Crystal & System & Theory & Remark & Result \\
\hline
dissociation of adsorbed Al(C2H5)2F into adsorbed Al(C2H5)F and C2H5 on the Al-terminated Ni2Al3(10-11) surface & - & optB88-vdW//rev-vdW-DF2 & this method puts whole depositions too far uphill & ΔE_rxn (species adsorbed separately) -0.23 eV \\
densified glassy SiO2 & reaction Si-O + H2 → Si-H + H-O of one molecule with one Si-O bond, at a typical Si–O–Si linkage of 131°, breaking bond 1.63 Å, target Si bonded to 4 O, leaving O to 2 Si & PBE0-D3(BJ) on r2SCAN+rVV10 geometries & the same calculation in r2SCAN+rVV10 missed its lab check on reaction energies; the glass is a bond-switching model & energy change on reaction, starting from the free gas and the gas-free glass (negative when favoured) 1.70 eV \\
reaction Sc(MeCp)* → Sc(cyclo[C(CH2)CHCHCHCH])* + H* on Sc/Si-terminated ScSi(010) (axes c < a < b) & - & RPBE//rev-vdW-DF2 & this method puts whole depositions too far uphill & ΔE_rxn (species adsorbed separately) -0.25 eV \\
AlH(CH3)2(ads) → Al(CH3)2(ads) + H(ads) on acac-precovered (2.5 nm⁻²) Al/Sc-terminated Al3Sc(111) & 2.03 nm² cell, acac: acetylacetonate & rev-vdW-DF2 & this method puts whole depositions too far uphill & ΔE_rxn (species adsorbed separately) -0.65 eV \\
uncovered Pd(111) surface & reaction SiH4 → SiH3* + H* (dissociative adsorption), lateral cell area of 1.05 nm² & RPBE//r2SCAN+rVV10 & not checked against measurements; its electronic state is in doubt & ΔE_rxn from the separated reactants to the product -1.33 eV; E(product, best site found) − E(separated reactants) -1.42 eV \\
a-SrTiO3 & reaction Ti-O + H2 → Ti-H + H-O of one molecule with one Ti-O bond, at one 1.8 Å bond picked as typical, with the attacked Ti bonded to 4 O, and the leaving O to 1 Ti and 4 Sr at angles of 83°, 86°, 106° and 120° to the bond & PBE0-D3(BJ) on r2SCAN+rVV10 geometries & the same calculation in r2SCAN+rVV10 missed its lab check on reaction energies; a learned potential made the glass; other bonds change too; the search is unsure in glasses with a metal; reducing the cations instead may be far more favourable; the attacked bond doesn't fully break & energy change on reaction, starting from the free gas and the gas-free glass (negative when favoured) 1.20 eV \\
reaction Co(tmeda)Cl* + AlH3Cl* → CoH(tmeda)Cl* + AlH2Cl* on Al/Co-terminated CoAl(110) & tmeda: tetramethylethylenediamine & r2SCAN+rVV10//rev-vdW-DF2 & this method puts whole depositions too far uphill; the energy of spin polarization is rev-vdW-DF2's; the program warned about an electronic state; the slab's lower magnetic state isn't used & ΔE_rxn (species adsorbed separately) -0.94 eV \\
surface reaction CHOH_ads → COH_ads + H_ads on RuAl(110), Al/Ru termination & - & r2SCAN+rVV10//rev-vdW-DF2 & not checked against measurements; the slab's lower magnetic state isn't used & ΔE_rxn (species adsorbed separately) -0.82 eV \\
surface reaction N2O(ads) → N2(ads) + O(ads) on Ir(111) precovered with 1.9 ethylcyclopentadienyl groups per nm² & lateral cell area: 1.61 nm² & RPBE//rev-vdW-DF2 & not checked against measurements & ΔE_rxn (species adsorbed separately) -1.75 eV \\
reaction H2* + Br* → HBr* + H* on Al-terminated D023-ZrAl3(110) & - & RPBE//rev-vdW-DF2 & not checked against measurements & ΔE_rxn (species adsorbed separately) 1.44 eV \\
NH3* → NH2* + H*, Ru(10-15), 1.2 chd nm⁻² precoverage & 1.69 nm² cell, chd: 1,3-cyclohexadiene & rev-vdW-DF2 & not checked against measurements & ΔE_rxn (species adsorbed separately) -0.66 eV \\
reaction Zr(CH3)2(Cp)* → Zr(CH3)2* + (Cp)* on Si-terminated ZrSi2(021) (axes c < a < b) & - & optB88-vdW//rev-vdW-DF2 & this method puts whole depositions too far uphill & ΔE_rxn (species adsorbed separately) 0.82 eV \\
the reaction CH3CHCH3* → CH3CHCH2* + H* on Al/Cu-terminated θ-CuAl2(101) & - & optB88-vdW//rev-vdW-DF2 & not checked against measurements & ΔE_rxn (species adsorbed separately) 0.64 eV \\
RhF* → Rh* + F* on Zn-precovered Rh(111) (11.9 Zn/nm²) & lateral cell area: 1.01 nm² & RPBE//rev-vdW-DF2 & this method puts whole depositions too far uphill; the surface itself rearranges; the layer rearranges into a higher form than its reference, and a lower one may exist & ΔE_rxn (species adsorbed separately) -0.13 eV \\
Si(100)-(2×1):F with one F per dimer atom & etch step F(g) → F (on the site's own Si), with the surface's Si-Si parted (the first reaction of F• near the Si-Si dimer bond of (*Si)2(*SiF)SiF; biaxially strained by -2%), 1.14 nm² slab model & HSE06-D3(BJ)//r2SCAN+rVV10 with a ωB97M-V cluster correction & not checked against measurements & reaction energy ΔE_r (product relative to isolated reactants) -3.54 eV \\
Ge(111):H with one H per top Ge & etch step (*Ge)Ge(OH)3 + H(g) → *Ge• + GeH(OH)3(g) (H• breaking the last Ge-Ge back bond), A = 1.25 nm² per surface cell & rev-vdW-DF2//r2SCAN+rVV10 & not checked against measurements & net reaction energy including product desorption, relative to the separated reactants -1.00 eV; reaction energy from the separated reactants to the adsorbed products, before desorption -1.31 eV; reaction energy of the product desorption step 0.30 eV \\